[r2SCAN] Y3Ni6Sn5 (Immm, no. 71), element: Sn: ¹¹⁹Sn IS range over all sites = 0.31 mm/s, ¹¹⁹Sn quadrupole splitting = 1.50 mm/s
[r2SCAN] Pd3Sn4 (C2/m, no. 12), element: Sn: ¹¹⁹Sn IS range over all sites = 0.04 mm/s, ¹¹⁹Sn quadrupole splitting = 1.12 mm/s